compound  system  theory  remark  ⁷¹Ga quadrupolar coupling constant C_Q [MHz]
amorphous Ga2O3 (a-Ga2O3)  Ga atom (bonded to 5 O at 1.83 to 2.15 Å) (the lower in coupling of 2 such), melt-quench model no. 2, without defects  HSE06 on r2SCAN geometries  such values missed their lab check; a learned potential made the glass  -22.1
amorphous In-Ga-Zn oxide (In:Ga:Zn = 1:3:2)  Ga atom (bonded to 5 O; 3.91 Å from the defect) at an O vacancy (charge 0; the missing O was bonded to 2 In, 1 Ga and 1 Zn; nearest metals In at 1.4 Å, Ga at 1.6 Å, In at 2.5 Å, Zn at 2.6 Å and Ga at 3.7 Å)  LAK on r2SCAN geometries  such values missed their lab check; a learned potential made the glass; the sign means little, as η is near 1  -10.7